When a t-HfO$_2$ (101) slab in vacuum (P42/nmc, 5 cation layers) (indexing cell 3.6 Å × 3.6 Å × 5.2 Å, HCl uptake of 1 per 45 Å² per side) is calculated with r2SCAN+rVV10 (remark: not checked against measurements), the effective CN in cation plane 1, numbered from the surface inward and averaged over both faces is 5.9, the effective CN in cation plane 2, numbered from the surface inward and averaged over both faces is 6.8 and the effective CN in cation plane 3, numbered from the surface inward and averaged over both faces is 6.8.
We ran r2SCAN+rVV10 on a freestanding (100)-oriented Hf$_{0.5}$Zr$_{0.5}$O$_2$ thin film 12 cation layers thick, cut from the ferroelectric orthorhombic Pca2_1 phase (P ∥ c, alternating Hf/Zr planes, unpassivated) (remark: not checked against measurements) and found that its effective coordination number in cation layer 1, counted from the positively polarized surface is 4.9, its effective coordination number in cation layer 2, counted from the positively polarized surface is 6.2, its effective coordination number in cation layer 3, counted from the positively polarized surface is 6.6, its effective coordination number in cation layer 4, counted from the positively polarized surface is 6.7, its effective coordination number in cation layer 5, counted from the positively polarized surface is 6.8 and its effective coordination number in cation layer 6, counted from the positively polarized surface is 6.8.
We ran r2SCAN+rVV10 on a t-ZrO$_2$ (110) slab in vacuum (P42/nmc, 6 cation layers) (hkl for a 3.6 × 3.6 × 5.2 Å cell, ε$_{biax}$ = -3%, bare) (remark: not checked against measurements; it may have no barrier to the lower form; only metastable) and found that its effective CN in cation plane 1, numbered from the surface inward and averaged over both faces is 4.9, its effective CN in cation plane 2, numbered from the surface inward and averaged over both faces is 6.6 and its effective CN in cation plane 3, numbered from the surface inward and averaged over both faces is 7.1.